* Sb_4 on OH-covered monoclinic HfO2(-111) (terminal OH: 2.3 nm⁻², bridging OH: 2.3 nm⁻²), lowest-energy structure lying parallel to the surface: r2SCAN+rVV10 (remark: the flat form isn't level) shortest intracluster Sb–Sb distance 2.75 Å, nearest-neighbor distance to a surface O atom 2.22 Å, overall charge state of the cluster from Bader charge analysis 0.15 e, sum of the Hirshfeld spin moments of the cluster atoms 0.0 μ_B, adhesion energy relative to the free cluster frozen in its supported geometry (positive = bound) 1.92 eV
* Sb_4 cluster on the clean wurtzite ZnO(10-10) surface, lowest-energy 3D or upright configuration: r2SCAN+rVV10 shortest intracluster Sb–Sb distance 2.82 Å, nearest-neighbor distance to a surface O atom 2.05 Å, overall charge state of the cluster from Bader charge analysis 0.47 e, sum of the Hirshfeld spin moments of the cluster atoms 0.0 μ_B, adhesion energy relative to the free cluster frozen in its supported geometry (positive = bound) 3.07 eV
* a 3-atom Sb cluster on Ir(111), lowest flat-lying form: r2SCAN+rVV10 shortest intracluster Sb–Sb distance 3.48 Å, nearest-neighbor distance to a surface Ir atom 2.58 Å, overall charge state of the cluster from Bader charge analysis 1.62 e, sum of the Hirshfeld spin moments of the cluster atoms 0.0 μ_B, adhesion energy relative to the free cluster frozen in its supported geometry (positive = bound) 12.33 eV